Computed values

## hydroxylated (101) face of α-cristobalite SiO2 with 4.9 OH nm⁻² present as single silanols, band of the bend of OH bonded to Si (mixed with the Si-O stretch of OH bonded to Si; the lower in wavenumber of 2 such; one mode per cell) at the reacting site before the step O-HfCl3* + tBuOH → O-HfCl2(OtBu)* + HCl (earlier: HfCl4 binds at O-H and loses Cl as HCl), 1.6 nm² cell
DFT-PBEsol results
remark: not checked against measurements
integrated IR absorption intensity per cell, polarised along the surface normal: 85 km/mol